At the rev-vdW-DF2 level, triclinic In<sub>2</sub>AlGa<sub>3</sub>Se<sub>6</sub> (P-1) (P-1 order with 40% unlike pairs) shows a density ρ of 4.909 g cm⁻³, an average nearest-neighbor distance of 2.510 Å, an a-axis lattice constant of 7.744 Å, a lattice parameter b of 8.589 Å and a cell length c of 10.79 Å.
At the mBEEF level, monoclinic AgBi<sub>2</sub>F<sub>8</sub> (C2/m) (at 15 GPa) shows a density of states within about 0.4 eV of the Fermi energy of 0.449 states/eV per atom.
At the DFT-LDA level, tetragonal SrGaBi<sub>2</sub> (P4/mmm) shows a calculated energy band gap of 0.00 eV.
According to rev-vdW-DF2, rhombohedral AlInSe<sub>3</sub> (R3m) has a calculated lowest direct band-gap energy E<sub>dir</sub> of 1.079 eV.
At the r2SCAN meta-GGA level, LaNi2C4 (I41/amd) shows a density of states within about 0.4 eV of the Fermi energy of 0.346 states/eV per atom.
At the PET-OMat-S (machine-learned potential) level, Mg2Mn2S3Se (R3m) (remark: not the ground state) shows a ΔH<sub>f</sub> of -0.95 eV atom⁻¹.
According to revTPSS, orthorhombic Ta<sub>5</sub>Ru (Cmmm) (+3% shear strain between [010] and [100]) has a density of states within about 0.2 eV of the Fermi energy of 0.755 states/eV per atom.
According to HSE06 hybrid DFT, orthorhombic CaN<sub>6</sub> (Fddd) (-1.2% biaxial strain in the (100) plane) has a d<sub>max</sub> from Ca to its first coordination shell of 2.615 Å and an out-of-plane strain normal to (100) of 0.857 %.